First-principles data

| Formula | Space group | System | Theory | Remark | Result |
|---|---|---|---|---|---|
| cubic boron nitride | - | chromium-for-boron substitution (Cr_B), charge -1, spin 2, about Cs symmetry, nucleus: N with 3 B at 1.49 to 1.51 Å and 1 Cr at 1.86 Å, 1.86 Å from the atom with the most spin, mean of 2 alike | DD-PBE0 on HSE06 geometries | - | ¹⁴N isotropic hyperfine coupling constant -2.00 MHz; ¹⁴N anisotropic hyperfine constant b (A∥ = a + 2b) 0.58 MHz; ¹⁴N nuclear quadrupole coupling constant -2.86 MHz; site spin magnetisation (Voronoi-cell integration) 0.066 electrons |
| dimerized Si0.5Ge0.5(100) (2×1) precovered with one H per dimer atom and loaded with an additional 3.3 HF per nm² | - | recoil ejection of F from the surface, outermost F atom with 1 F-Si bond to the surface, recoil along the outward surface normal, 1.22 nm² cell, 0 K | r2SCAN+rVV10 on r2SCAN geometries | not checked against measurements | unrelaxed removal energy of neutral F (all atoms fixed) 6.73 eV |
| Pd substituting for one Si atom in the outermost atomic layer of Si-terminated IrSi(011) | - | shortest axis b, longest axis c | RPBE on rescaled rev-vdW-DF2 geometries | the same calculation in rev-vdW-DF2 missed its lab check on pure metals | substitutional energy of Pd at the Si site (μ_Pd and μ_Si from the pure solids) 1.73 eV |
| wurtzite gallium mononitride | - | germanium–scandium complex (Ge_Ga–Sc_Ga), defect charge of +1 | r²SCAN | such values missed their lab check, which had only other elements | initial-state Ga 2p BE shift vs. the perfect crystal (avg. of 4 atoms, 2.8 Å from defect center) 0.49 eV; ΔE_B(Ga 2p) w.r.t. perfect bulk (initial-state approx., 1 atom, 3.6 Å from defect center) 0.30 eV; initial-state Ga 2p core-level binding-energy shift relative to the perfect crystal (single atom 4.2 Å from the defect center, lower value of the 2 inequivalent sites at that distance) 0.27 eV; initial-state Ga 2p core-level binding energy shift relative to the pristine crystal, averaged over 3 atoms at 4.2 Å from the defect center (higher value of 2 inequivalent site types at that distance) 0.47 eV; ΔE_B(Ga 2p) w.r.t. perfect bulk (initial-state approx., 1 atom, 4.8 Å from defect center) 0.43 eV |
| alpha-aluminium trifluoride | R-3c, no. 167 | oxygen-for-fluorine substitution (O_F) | DD-RSH-CAM | the carriers may be the host's own; a charge may not be stable; the host's gap may be too wide; this method missed its lab check | (2+/+) double donor level above the valence band 2.82 eV; (2+/+) double donor level below the conduction band 12.70 eV |
| threefold-coordinated N with a dangling bond (bonded to two Ga and one Al) near Si3N4/Al0.25Ga0.75N interfaces on polar Al0.25Ga0.75N faces | - | 0.8 Å into the Al0.25Ga0.75N from interface 2, the N face, (000-1), of Al0.25Ga0.75N against Si3N4, total charge 0, reaction: N-H + H′2 → N-H′ + HH′ | r²SCAN | one path at one site in one model; not checked against measurements | reaction energy ΔE_r (E_FS − E_IS) 0.00 eV |
| α-quartz SiO2(10-10) with 7.6 vicinal silanols per nm² | - | ordered monolayer of the aminosilane C12H29NSi (O-H* + R-SiMe2(NMe2) → O-SiMe2R* + HNMe2, R = octyl), 2-molecule cell, 2.55 molecules/nm² | r2SCAN+rVV10 on rev-vdW-DF2 geometries | not checked against measurements | reaction energy per molecule relative to the uncoated surface and gas-phase molecules (negative = favorable) -1.20 eV |
| the reaction MoH2Cp2* + H* → MoHCp2* + H2* on Mo(111) | - | - | r2SCAN+rVV10//rev-vdW-DF2 | this method puts whole depositions too far uphill; an adsorbate's ring lies on the surface, and has nearly left its metal | reaction energy with each species adsorbed separately 1.04 eV |